Crystal	Symmetry	System	Method	Result
NbMo4As4	I4/m	(110) surface, slab: large	RPBE	E_ads(H) from RPBE 0.02 eV; E_ads(S) from RPBE -0.68 eV; RPBE adsorption energy difference E_ads(H) − E_ads(S) 0.70 eV
TaNb4S4	R3m	-	RPBE	E_ads(H) from RPBE -0.84 eV
Rh2Ni2As5	P-6m2, hexagonal	(0001)-oriented surface	RPBE	E_ads(H) from RPBE -0.10 eV
MoNbC	P4/nmm, tetragonal	(001)-oriented surface, slab: large	RPBE	E_ads(H) from RPBE -0.02 eV; E_ads(S) from RPBE -0.52 eV; RPBE adsorption energy difference E_ads(H) − E_ads(S) 0.50 eV
Ni4HoAs2	P4_2/mnm, tetragonal	(221)-oriented surface	RPBE	E_ads(H) from RPBE -0.57 eV; ΔE_ads(CH3) at the RPBE level 0.69 eV; RPBE adsorption energy of H relative to that of CH3 -1.25 eV
Na2LiPd2	I4/mmm	(001) surface	RPBE	E_ads(H) from RPBE 0.04 eV; ΔE_ads(CO) at the RPBE level -0.14 eV; RPBE adsorption energy of H relative to that of CO 0.18 eV
NiScB3	P3m1, trigonal	(0001)-oriented surface	RPBE	E_ads(H) from RPBE 0.06 eV; ΔE_ads(OH) at the RPBE level 0.21 eV; RPBE adsorption energy of H relative to that of OH -0.15 eV
Ni2GeSi	Pmn2_1, orthorhombic	(101)-oriented surface, slab: large	RPBE	E_ads(H) from RPBE -0.46 eV; E_ads(S) from RPBE -0.88 eV; RPBE adsorption energy difference E_ads(H) − E_ads(S) 0.42 eV
Co2GeSe	Pmn21	(101) surface	RPBE	E_ads(H) from RPBE -0.13 eV
Hf2Si2AsTe	Pmma, orthorhombic	(001)-oriented surface, slab: large	RPBE	E_ads(H) from RPBE -0.02 eV; ΔE_ads(OH) at the RPBE level 0.48 eV; RPBE adsorption energy of H relative to that of OH -0.50 eV
SrMg2N2	Pnma	(001) surface	RPBE	E_ads(H) from RPBE -1.08 eV
Pt3Co4	Cmmm, orthorhombic	(010)-oriented surface, slab: large	RPBE	E_ads(H) from RPBE -0.23 eV; ΔE_ads(CO) at the RPBE level -1.19 eV; RPBE adsorption energy of H relative to that of CO 0.96 eV